First-principles data

Fe<sub>3</sub>Ir<sub>3</sub>NbNi<sub>3</sub>V<sub>2</sub> [P-1]
functional: PBEsol+DMFT
largest paramagnetic-state d-shell local moment at long times: 1.298 Bohr magnetons
max. instantaneous d moment: 2.147 Bohr magnetons
quasiparticle mass enhancement 1/Z: 2.310

Bi<sub>2</sub>MnO<sub>6</sub> [P-31m]
functional: PBEsol+DMFT
remark: not the ground state
largest paramagnetic-state d-shell local moment at long times: 3.098 Bohr magnetons
max. instantaneous d moment: 3.324 Bohr magnetons

HfTiCN [Pmn21]
functional: PBEsol+DMFT
largest paramagnetic-state d-shell local moment at long times: 0.091 Bohr magnetons
max. instantaneous d moment: 1.465 Bohr magnetons
quasiparticle mass enhancement 1/Z: 1.117

AgHf<sub>2</sub>Nb [P4/mmm]
functional: PBEsol+DMFT
largest paramagnetic-state d-shell local moment at long times: 0.183 Bohr magnetons
max. instantaneous d moment: 1.746 Bohr magnetons
quasiparticle mass enhancement 1/Z: 1.056

AsMnS<sub>4</sub> [C2/m]
functional: PBEsol+DMFT
largest paramagnetic-state d-shell local moment at long times: 2.419 Bohr magnetons
max. instantaneous d moment: 2.812 Bohr magnetons

CCu<sub>2</sub>Ti<sub>2</sub> [R-3m], at the lattice parameters of Ti<sub>2</sub>Au<sub>2</sub>C
functional: PBEsol+DMFT
largest paramagnetic-state d-shell local moment at long times: 0.122 Bohr magnetons
max. instantaneous d moment: 1.572 Bohr magnetons
quasiparticle mass enhancement 1/Z: 1.112

IrRuY [Imma], +1.5% (001) biaxial strain
functional: PBEsol+DMFT
largest paramagnetic-state d-shell local moment at long times: 0.216 Bohr magnetons
max. instantaneous d moment: 1.576 Bohr magnetons
quasiparticle mass enhancement 1/Z: 1.151

Co2Al2Ge [P-3m1]
functional: PBEsol+DMFT
largest paramagnetic-state d-shell local moment at long times: 0.134 Bohr magnetons
max. instantaneous d moment: 1.330 Bohr magnetons
quasiparticle mass enhancement 1/Z: 1.295

BaCo<sub>2</sub>Sb<sub>2</sub> [I4/mmm], at the lattice parameters of BaRh<sub>2</sub>Sb<sub>2</sub>
functional: PBEsol+DMFT
largest paramagnetic-state d-shell local moment at long times: 0.442 Bohr magnetons
max. instantaneous d moment: 1.471 Bohr magnetons
quasiparticle mass enhancement 1/Z: 1.716

SrCaTi2N4 [P4mm]
functional: PBEsol+DMFT
largest paramagnetic-state d-shell local moment at long times: 0.051 Bohr magnetons
max. instantaneous d moment: 1.357 Bohr magnetons

lithium niobite (LiNbO<sub>2</sub>), ε_[11-20] = +1%, uniaxial
functional: PBEsol+DMFT
largest paramagnetic-state d-shell local moment at long times: 0.000 Bohr magnetons
max. instantaneous d moment: 1.512 Bohr magnetons

H<sub>6</sub>InMnV [P312]
functional: PBEsol+DMFT
largest paramagnetic-state d-shell local moment at long times: 0.967 Bohr magnetons
max. instantaneous d moment: 1.918 Bohr magnetons

AsLiRhY [F-43m]
functional: PBEsol+DMFT
largest paramagnetic-state d-shell local moment at long times: 0.000 Bohr magnetons
max. instantaneous d moment: 1.146 Bohr magnetons

L21 Co<sub>2</sub>FeGe
functional: PBEsol+DMFT
largest paramagnetic-state d-shell local moment at long times: 2.573 Bohr magnetons
max. instantaneous d moment: 2.760 Bohr magnetons

GeSi<sub>5</sub>Ta<sub>2</sub>V [C2]
functional: PBEsol+DMFT
largest paramagnetic-state d-shell local moment at long times: 0.218 Bohr magnetons
max. instantaneous d moment: 1.856 Bohr magnetons
quasiparticle mass enhancement 1/Z: 1.105

CoP<sub>2</sub>Y [I-4m2]
functional: PBEsol+DMFT
largest paramagnetic-state d-shell local moment at long times: 0.216 Bohr magnetons
max. instantaneous d moment: 1.363 Bohr magnetons
quasiparticle mass enhancement 1/Z: 1.264

MoN<sub>3</sub>Ta<sub>2</sub> [R32]
functional: PBEsol+DMFT
largest paramagnetic-state d-shell local moment at long times: 0.109 Bohr magnetons
max. instantaneous d moment: 1.655 Bohr magnetons
quasiparticle mass enhancement 1/Z: 1.058

CuGaNiSr [R3m]
functional: PBEsol+DMFT
largest paramagnetic-state d-shell local moment at long times: 0.060 Bohr magnetons
max. instantaneous d moment: 0.940 Bohr magnetons
quasiparticle mass enhancement 1/Z: 1.137

AlLuNb<sub>2</sub>O<sub>8</sub> [Cm]
functional: PBEsol+DMFT
largest paramagnetic-state d-shell local moment at long times: 0.000 Bohr magnetons
max. instantaneous d moment: 1.372 Bohr magnetons

CCoLu [P4<sub>2</sub>/mmc]
functional: PBEsol+DMFT
largest paramagnetic-state d-shell local moment at long times: 0.600 Bohr magnetons
max. instantaneous d moment: 1.535 Bohr magnetons
quasiparticle mass enhancement 1/Z: 2.115

AlCoCuZn [Cmm2]
functional: PBEsol+DMFT
largest paramagnetic-state d-shell local moment at long times: 0.305 Bohr magnetons
max. instantaneous d moment: 1.335 Bohr magnetons
quasiparticle mass enhancement 1/Z: 1.444

AgCo<sub>2</sub>Ni<sub>3</sub> [P4/mmm]
functional: PBEsol+DMFT
largest paramagnetic-state d-shell local moment at long times: 1.297 Bohr magnetons
max. instantaneous d moment: 1.754 Bohr magnetons
quasiparticle mass enhancement 1/Z: 3.105

Co3NiRu4 [Im-3m], on the lattice of Co3NiMn4
functional: PBEsol+DMFT
largest paramagnetic-state d-shell local moment at long times: 0.988 Bohr magnetons
max. instantaneous d moment: 1.678 Bohr magnetons
quasiparticle mass enhancement 1/Z: 2.242

Fe<sub>2</sub>NiPd [C2/m]
functional: PBEsol+DMFT
largest paramagnetic-state d-shell local moment at long times: 2.453 Bohr magnetons
max. instantaneous d moment: 2.713 Bohr magnetons